First-principles data

Task: estimate the HSE06 result for Mg2 S3 Te1 Zn2 (Cmmm, #65).
Answer: D(E) averaged from about 0.2 eV below to about 0.2 eV above EF 0.091 states/eV per atom, Voigt–Reuss–Hill shear modulus 41.54 GPa, polycrystalline Young's modulus (Hill) 105.4 GPa, VRH Poisson's ratio 0.268, polycrystalline longitudinal sound velocity 5.447 km s⁻¹ and transverse sound velocity vt of the polycrystalline aggregate 3.065 km s⁻¹

Q: What does BLYP give for Ga2 Sn1 Sr1 Zn1 (Imm2, #44)?
A: The D(E) averaged from about 0.2 eV below to about 0.2 eV above EF is 0.278 states/eV per atom.

Task: estimate the BEEF-vdW result for Ag2 Cu1 Zr1 (I4/mmm, #139).
Answer: D(E) averaged from about 0.2 eV below to about 0.2 eV above EF 0.695 states/eV per atom and mean magnitude of the group velocity on the Fermi surface 3.457 10⁵ m/s

Q: What does PBEsol give for As1 Ga3 N3 Sb1 (P3m1, #156) (at the lattice parameters of Ga₃AlN₃As) (remark: doubtful: this method may have relaxed the cell to another structure than the given one)?
A: The D(E) averaged from about 0.2 eV below to about 0.2 eV above EF is 0.261 states/eV per atom.

Task: estimate the PBEsol result for Al2 Cu2 Ga1 Ni1 Ti3 (Amm2, #38).
Answer: D(E) averaged from about 0.2 eV below to about 0.2 eV above EF 0.653 states/eV per atom, Voigt–Reuss–Hill shear modulus 68.90 GPa, polycrystalline Young's modulus (Hill) 178.2 GPa, VRH Poisson's ratio 0.293, polycrystalline longitudinal sound velocity 6.279 km s⁻¹ and transverse sound velocity vt of the polycrystalline aggregate 3.395 km s⁻¹

Q: What does optB88-vdW give for Ca1 Ga1 Rh2 Si1 (I4mm, #107) (at p = 5 GPa)?
A: The D(E) averaged from about 0.2 eV below to about 0.2 eV above EF is 0.417 states/eV per atom.

Task: estimate the SCAN+rVV10 result for V3Se2 (I4/mmm).
Answer: D(E) averaged from about 0.2 eV below to about 0.2 eV above EF 0.573 states/eV per atom

Q: What does r²SCAN give for YNiGe (P4/nmm)?
A: The D(E) averaged from about 0.2 eV below to about 0.2 eV above EF is 0.842 states/eV per atom, the orientationally averaged unscreened plasma frequency is 3.105 eV, the ωp (basal plane) is 3.369 eV, the ρ × λ (directional average) is 15.47 10⁻¹⁶ Ω m², the product of resistivity and electron mean free path in the ab plane is 12.64 10⁻¹⁶ Ω m² and the (ρλ)_c is 28.01 10⁻¹⁶ Ω m².

Q: What does LDA (VWN) give for In2 Ni1 (I4/mcm, #140) (remark: doubtful)?
A: The D(E) averaged from about 0.2 eV below to about 0.2 eV above EF is 0.435 states/eV per atom.

Q: What does LAK give for P2O2S (P-3m1)?
A: The D(E) averaged from about 0.2 eV below to about 0.2 eV above EF is 0.153 states/eV per atom.

Task: estimate the vdW-DF-cx result for Mn2RhB2 (Cmmm).
Answer: D(E) averaged from about 0.2 eV below to about 0.2 eV above EF 0.682 states/eV per atom, spin polarization around the Fermi energy -11.90 % and max. atomic spin moment ms 2.553 Bohr magnetons

Q: What does HSE12 give for In3NAsSb (P3m1) (+1% uniaxial strain along [1-100])?
A: The D(E) averaged from about 0.2 eV below to about 0.2 eV above EF is 0.130 states/eV per atom.

Task: estimate the LDA result for Ag1 Co4 Nb1 (F4̄3m, #216) (at the lattice parameters of NbAgCu₄).
Answer: D(E) averaged from about 0.2 eV below to about 0.2 eV above EF 1.531 states/eV per atom, spin polarization around the Fermi energy -57.31 % and max. atomic spin moment ms 0.809 Bohr magnetons

Task: estimate the rev-vdW-DF2 result for Co1 S6 V2 (C2/m, #12) (at the lattice parameters of MnV₂S₆).
Answer: D(E) averaged from about 0.2 eV below to about 0.2 eV above EF 0.578 states/eV per atom, spin polarization around the Fermi energy 28.12 % and max. atomic spin moment ms 0.248 Bohr magnetons

Q: What does HSE06 give for N1 Zn1 Zr3 (Pm3̄m, #221) (at the lattice parameters of Ti₃ZnN)?
A: The D(E) averaged from about 0.2 eV below to about 0.2 eV above EF is 0.285 states/eV per atom.

Q: What does vdW-DF2 give for VMoSi3Ge (Cm) (+4.5% biaxial strain in the (100) plane, other dimensions held)?
A: The D(E) averaged from about 0.2 eV below to about 0.2 eV above EF is 0.452 states/eV per atom, the strain energy is 51.58 meV atom⁻¹ and the half-trace of the in-plane stress tensor (compression negative) is 11.26 GPa.

Q: What does HSE06 give for Ni1 P2 Ta1 (P6₃/mmc, #194)?
A: The D(E) averaged from about 0.2 eV below to about 0.2 eV above EF is 0.291 states/eV per atom.

Task: estimate the MS2 result for C1 Ta1 Ti3 (Pm3̄m, #221).
Answer: D(E) averaged from about 0.2 eV below to about 0.2 eV above EF 0.949 states/eV per atom

Q: What does HSE06 give for Cu1 F1 P1 Sr1 (P4/nmm, #129) (at the lattice parameters of SrCuAsF)?
A: The D(E) averaged from about 0.2 eV below to about 0.2 eV above EF is 0.305 states/eV per atom.

Task: estimate the WC result for C4 Hf1 Nb3 (Pm3̄m, #221).
Answer: D(E) averaged from about 0.2 eV below to about 0.2 eV above EF 0.320 states/eV per atom

Q: What does HLE17 give for Al3 Fe2 Mn1 (P4/mmm, #123) (at p = 12 GPa)?
A: The D(E) averaged from about 0.2 eV below to about 0.2 eV above EF is 1.064 states/eV per atom, the spin polarization around the Fermi energy is -55.22 % and the max. atomic spin moment ms is 3.068 Bohr magnetons.

Q: What does WC give for Al1 Fe1 Ni1 Ti1 (F4̄3m, #216) (under biaxial strain of +4.5% in the (001) plane, other dimensions fixed)?
A: The D(E) averaged from about 0.2 eV below to about 0.2 eV above EF is 0.683 states/eV per atom, the mean magnitude of the group velocity on the Fermi surface is 2.547 10⁵ m/s, the spin polarization around the Fermi energy is 25.28 % and the max. atomic spin moment ms is 0.748 Bohr magnetons.

Q: What does HSEsol give for Al3 Cu2 Sc1 Zn1 Zr2 (Amm2, #38)?
A: The D(E) averaged from about 0.2 eV below to about 0.2 eV above EF is 0.234 states/eV per atom.

Q: What does LDA give for VCu2 (Immm)?
A: The D(E) averaged from about 0.2 eV below to about 0.2 eV above EF is 0.679 states/eV per atom and the mean magnitude of the group velocity on the Fermi surface is 2.586 10⁵ m/s.